formula  case  theory  remark  result
(110)-oriented Mo with a (2×1) superstructure of O in threefold hollows (one O per two surface Mo atoms)  tetrakis(dimethylamido)hafnium adsorbed on a full inhibitor layer of aniline (bound by aniline → C6H6N* + ½ H2; 3.9 per nm²), less one molecule per cell,, 1.82 nm² cell  rev-vdW-DF2//r2SCAN+rVV10  not checked against measurements  adsorption energy for molecular (undissociated) adsorption, negative if favourable -0.72 eV
amorphous HfO₂ with 6.7 OH/nm² after O-H* + Ru(dmpd)2 → O-Ru(dmpd)* + Hdmpd  H2 adsorbed, 1.19 nm² cell, gas at 10 Pa  transition-state theory on HSE06-D3(BJ)//r2SCAN+rVV10  not checked against measurements; one patch of a glass that a learned potential made; the precursor's own reaction is doubtful  log10 of the equilibrium fractional coverage by the intact molecule at 250 °C, ignoring reactions -7.6
alpha-cristobalite SiO₂(101) with 4.9 surface NH₂ sites/nm²  reaction Mo(CO)6 → Mo(CO)5* + CO, 1.63 nm² cell, gas at 10 Pa  transition-state theory on optB88-vdW//r2SCAN+rVV10  r2SCAN+rVV10 missed its lab check on sticking probabilities; the slab has a lower form; the surface is metastable, as it has a lower form  log₁₀ of the net reaction rate per surface site (s⁻¹) at 150 °C, side reactions ignored -6.0; log₁₀ of the net reaction rate per surface site (s⁻¹) at 250 °C, side reactions ignored -4.9; log₁₀ of the net reaction rate per surface site (s⁻¹) at 350 °C, side reactions ignored -4.1; log₁₀ of the net reaction rate per surface site (s⁻¹) at 450 °C, side reactions ignored -3.5
clean W(110) surface  reaction SiH2I2 → SiH2I* + I* at a full inhibitor layer of butanethiol (bound by BuSH → C4H9S* + ½ H2; 6.1 per nm²), less one molecule per cell,, 1.48 nm² cell, gas at 10 Pa  transition-state theory on optB88-vdW//r2SCAN+rVV10  not checked against measurements; a product has no bond to the surface, and might desorb; from a constrained structure, not a true saddle; other bonds change too; the inhibitors move aside, over an unknown barrier; the reference layer relaxed to a lower form; the top may be a constrained point on the way into the layer; with estimated vibrations  log₁₀ of the net reaction rate per surface site (s⁻¹) at 250 °C, side reactions ignored 1.0; log₁₀ of the net reaction rate per surface site (s⁻¹) at 400 °C, side reactions ignored 0.5; log₁₀ of the net reaction rate per surface site (s⁻¹) at 550 °C, side reactions ignored -0.1